{"compound": "As1 Cs2 F5", "space_group": "Cm, no. 8", "method": "r²SCAN", "net magnetization [μB per atom]": 0.00}
{"compound": "Fe3 Li2 Ni9 P3 Si4", "space_group": "P6̄, no. 174", "method": "r²SCAN", "net magnetization [μB per atom]": 0.30}
{"compound": "Al1 Fe1 O8 P2", "space_group": "C2, no. 5", "method": "r²SCAN", "net magnetization [μB per atom]": 0.00}
{"compound": "Mn4ON2", "space_group": "P42/nmc", "method": "r²SCAN", "net magnetization [μB per atom]": 0.00}
{"compound": "Bi1 K2 Mg2 Sb1", "space_group": "P4mm, no. 99", "method": "rev-vdW-DF2", "net magnetization [μB per atom]": 0.00}
{"compound": "orthorhombic BaF2", "space_group": "Pnma", "method": "r²SCAN0", "net magnetization [μB per atom]": 0.00}
{"compound": "Pb2S3O6(SO4)", "space_group": "C2", "method": "PBE", "net magnetization [μB per atom]": 0.00}
{"compound": "Mg5 Pb2 Se7", "space_group": "C2/m, no. 12", "method": "r²SCAN+rVV10", "net magnetization [μB per atom]": 0.00}
{"compound": "Lu1 Zn2", "space_group": "Imma, no. 74", "method": "r²SCAN", "net magnetization [μB per atom]": 0.00}
{"compound": "Mn2Hf3Ta2O13", "space_group": "P1", "method": "PBE", "net magnetization [μB per atom]": 0.00}
{"compound": "Np2 O2 Te1", "space_group": "I4/mmm, no. 139", "method": "PBE", "net magnetization [μB per atom]": 1.60}
{"compound": "Cd1 Sn1 Te4 Zn2", "space_group": "R3m, no. 160", "method": "r²SCAN+rVV10", "net magnetization [μB per atom]": 0.00}